{"compound": "Ag2TcBr6", "space_group": "R-3, No. 148", "method": "r²SCAN+rVV10", "Bader partial charge averaged over Ag sites [e]": 0.54, "Bader partial charge averaged over Tc sites [e]": 1.41, "Bader partial charge averaged over Br sites [e]": -0.41}
{"compound": "Cs3SrHg2F9", "space_group": "P-3m1, No. 164", "method": "r²SCAN", "Bader partial charge averaged over Cs sites [e]": 0.92, "Bader partial charge averaged over Sr sites [e]": 1.69, "Bader partial charge averaged over Hg sites [e]": 1.31, "Bader partial charge averaged over F sites [e]": -0.79}
{"compound": "ZrCoCuSi2", "space_group": "I-4m2, No. 119", "method": "r²SCAN", "Bader partial charge averaged over Zr sites [e]": 1.61, "Bader partial charge averaged over Co sites [e]": -0.43, "Bader partial charge averaged over Cu sites [e]": -0.35, "Bader partial charge averaged over Si sites [e]": -0.41}
{"compound": "TaPd2Zn", "space_group": "P4/mmm, No. 123", "method": "r²SCAN", "Bader partial charge averaged over Ta sites [e]": 1.03, "Bader partial charge averaged over Pd sites [e]": -0.72, "Bader partial charge averaged over Zn sites [e]": 0.40}
{"compound": "Cs3Fe2I8", "space_group": "C2/m, No. 12", "method": "r²SCAN+U+rVV10", "Bader partial charge averaged over Cs sites [e]": 0.85, "Bader partial charge averaged over Fe sites [e]": 1.08, "Bader partial charge averaged over I sites [e]": -0.59}
{"compound": "In2Ge3Br8", "space_group": "C2/m, No. 12", "method": "r²SCAN+rVV10", "Bader partial charge averaged over In sites [e]": 0.76, "Bader partial charge averaged over Ge sites [e]": 1.00, "Bader partial charge averaged over Br sites [e]": -0.57}
{"compound": "TiTaVIr", "space_group": "Pmmm, No. 47", "method": "r²SCAN", "Bader partial charge averaged over Ti sites [e]": 1.28, "Bader partial charge averaged over Ta sites [e]": 0.57, "Bader partial charge averaged over V sites [e]": 0.26, "Bader partial charge averaged over Ir sites [e]": -2.12}
{"compound": "YbMnGe", "space_group": "Pnma", "method": "r²SCAN", "Bader partial charge averaged over Yb sites [e]": 1.33, "Bader partial charge averaged over Mn sites [e]": 0.33, "Bader partial charge averaged over Ge sites [e]": -1.66}
{"compound": "TaFeCoNi", "space_group": "Pmmm", "method": "r²SCAN", "Bader partial charge averaged over Ta sites [e]": 1.20, "Bader partial charge averaged over Fe sites [e]": -0.11, "Bader partial charge averaged over Co sites [e]": -0.48, "Bader partial charge averaged over Ni sites [e]": -0.60}
{"compound": "Ba6N3IBr2", "space_group": "P-3m1, No. 164", "method": "r²SCAN+rVV10", "Bader partial charge averaged over Ba sites [e]": 1.34, "Bader partial charge averaged over N sites [e]": -1.86, "Bader partial charge averaged over I sites [e]": -0.79, "Bader partial charge averaged over Br sites [e]": -0.82}
{"compound": "CsErS2", "space_group": "P6_3/mmc, No. 194", "method": "r²SCAN+rVV10", "Bader partial charge averaged over Cs sites [e]": 0.78, "Bader partial charge averaged over Er sites [e]": 1.98, "Bader partial charge averaged over S sites [e]": -1.38}
{"compound": "C17H11NdO11", "space_group": "P-1, No. 2", "method": "r²SCAN+rVV10", "Bader partial charge averaged over Nd sites [e]": 2.37, "Bader partial charge averaged over H sites [e]": 0.24, "Bader partial charge averaged over C sites [e]": 0.51, "Bader partial charge averaged over O sites [e]": -1.25}
{"compound": "Ca2Ni3Ge2", "space_group": "Pmma, No. 51", "method": "r²SCAN", "Bader partial charge averaged over Ca sites [e]": 1.36, "Bader partial charge averaged over Ni sites [e]": -0.40, "Bader partial charge averaged over Ge sites [e]": -0.76}
{"compound": "La3ScO6", "space_group": "Cmc2_1, No. 36", "method": "r²SCAN", "Bader partial charge averaged over La sites [e]": 2.13, "Bader partial charge averaged over Sc sites [e]": 1.96, "Bader partial charge averaged over O sites [e]": -1.39}
{"compound": "Y5PtSe4", "space_group": "I4/mmm, No. 139", "method": "r²SCAN", "Bader partial charge averaged over Y sites [e]": 1.74, "Bader partial charge averaged over Pt sites [e]": -2.31, "Bader partial charge averaged over Se sites [e]": -1.60}
{"compound": "Ba2Sr3CaS6", "space_group": "C2/m", "method": "r²SCAN+rVV10", "Bader partial charge averaged over Ba sites [e]": 1.44, "Bader partial charge averaged over Sr sites [e]": 1.53, "Bader partial charge averaged over Ca sites [e]": 1.55, "Bader partial charge averaged over S sites [e]": -1.50}
{"compound": "strontium fluoroiodide (SrIF)", "space_group": "P4/nmm, No. 129", "method": "r²SCAN+rVV10", "Bader partial charge averaged over Sr sites [e]": 1.64, "Bader partial charge averaged over I sites [e]": -0.77, "Bader partial charge averaged over F sites [e]": -0.87}
{"compound": "MgZnMn4S8", "space_group": "C2/m, No. 12", "method": "r²SCAN", "Bader partial charge averaged over Mg sites [e]": 1.70, "Bader partial charge averaged over Zn sites [e]": 1.04, "Bader partial charge averaged over Mn sites [e]": 1.33, "Bader partial charge averaged over S sites [e]": -1.01}
{"compound": "Nb2WAu", "space_group": "Cmmm, No. 65", "method": "r²SCAN", "Bader partial charge averaged over Nb sites [e]": 0.63, "Bader partial charge averaged over W sites [e]": -0.44, "Bader partial charge averaged over Au sites [e]": -0.81}
{"compound": "Cs2RhBr6", "space_group": "Fm-3m, No. 225", "method": "r²SCAN+rVV10", "Bader partial charge averaged over Cs sites [e]": 0.84, "Bader partial charge averaged over Rh sites [e]": 0.85, "Bader partial charge averaged over Br sites [e]": -0.42}
{"compound": "CoSc2IO8", "space_group": "Cmmm, No. 65", "method": "r²SCAN", "Bader partial charge averaged over Co sites [e]": 1.72, "Bader partial charge averaged over Sc sites [e]": 2.14, "Bader partial charge averaged over I sites [e]": 3.71, "Bader partial charge averaged over O sites [e]": -1.21}
{"compound": "K2CeAcO4", "space_group": "P2/m, No. 10", "method": "r²SCAN+U", "Bader partial charge averaged over K sites [e]": 0.81, "Bader partial charge averaged over Ce sites [e]": 2.03, "Bader partial charge averaged over Ac sites [e]": 2.15, "Bader partial charge averaged over O sites [e]": -1.45}
{"compound": "LaEuPd2As2", "space_group": "P-3m1, No. 164", "method": "r²SCAN", "Bader partial charge averaged over La sites [e]": 1.67, "Bader partial charge averaged over Eu sites [e]": 1.46, "Bader partial charge averaged over Pd sites [e]": -0.64, "Bader partial charge averaged over As sites [e]": -0.93}
{"compound": "Mn3Ru4Ga", "space_group": "Pmmm", "method": "r²SCAN", "Bader partial charge averaged over Mn sites [e]": 0.72, "Bader partial charge averaged over Ru sites [e]": -0.64, "Bader partial charge averaged over Ga sites [e]": 0.42}